Computed values

[HSE06@PBE] (1 0 0)-oriented GaAlTeO6 surface [P-421m], 4.6 Å thick layer: ionization energy = 9.4 eV
[LDA] Ga2TeSe [P3m1], sheet, 1 layer (remark: doubtful): ionization energy = 5.6 eV
[LDA] (1 0 0)-oriented Si3GeSn2 surface [Imm2], 4.1 Å thick hydrogen-passivated film: ionization energy = 4.8 eV
[r2SCAN+D3(BJ)] Ge2CO2 [I-4m2], 2D form, 5-layer stack: ionization energy = 7.7 eV
[PBE] (10-10)-oriented w-boron nitride surface [P63mc], 13.2 Å thick layer: ionization energy = 6.6 eV
[revPBE] tantalum(V) oxide (Ta2O5) [Cmmm], (0 1 0) surface plane, 19.7 Å thick layer: ionization energy = 5.2 eV
[PBE] Hf4S4TeSe3, 2D form: ionization energy = 5.5 eV
[WC] (11-20)-oriented MgCdSe2 surface [R3m], 6.4 Å thick layer: ionization energy = 5.8 eV
[PBE] (0 0 1)-oriented theta-aluminium oxide surface [C2/m], 11.0 Å thick layer: ionization energy = 6.6 eV
[PW91] (1 1 0)-oriented orthorhombic AIS surface, 10.6 Å thick layer: ionization energy = 5.9 eV
[PBE] Ga4AlAs4Sb [Cm], (010) surface, 8.2 Å film: ionization energy = 4.8 eV
[PBE] (11-20)-oriented Ga3PAs2 surface [P3m1], 3.9 Å thick layer: ionization energy = 5.4 eV
[HSE06] SrBiS2F, 2D form: ionization energy = 5.6 eV
[HSE06@PBE] (1 0 0)-oriented Si2CN4 surface [Aea2], 13.8 Å thick layer: ionization energy = 7.5 eV
[LDA] (0 1 0)-oriented Cd2ZnSeTe2 surface [Imm2], 10.9 Å thick layer: ionization energy = 5.3 eV
[SCAN] (0 0 1)-oriented rocksalt rubidium bromide surface [Fm-3m], 10.2 Å thick layer: ionization energy = 6.1 eV
[PBEsol] (1 0 0)-oriented Sc3In2N5 surface [C2/m], 14.0 Å thick layer: ionization energy = 3.8 eV
[rSCAN] (1 0 0)-oriented tetragonal hafnium dioxide surface, 5.3 Å thick layer: ionization energy = 5.0 eV
[revPBE] (1 0 0)-oriented Ag2BrI surface [C2/m], 19.2 Å thick layer (remark: doubtful: the cells may differ in a second way, such as a distortion that only some of them made, so their differences needn't come from the stated change): ionization energy = 4.8 eV
[PBE] (11-20)-oriented GaInAsSb surface [P3m1], 6.5 Å thick layer: ionization energy = 4.9 eV
[revPBE] (0 0 1)-oriented Sc2TaNbO8 surface [Immm], 10.3 Å thick layer: ionization energy = 6.6 eV
[optB88-vdW] LN (LiNbO3), slab cut parallel to the (10-11) plane, roughly 9 Å in thickness, outermost O sites occupied by S: ionization energy = 6.9 eV
[r2SCAN] (1 0 0)-oriented B3NP2 surface [Imm2], 7.5 Å thick layer: ionization energy = 5.8 eV
[PBE] (10-10)-oriented CsInI2 surface [P-3m1], 13.4 Å thick layer: ionization energy = 5.1 eV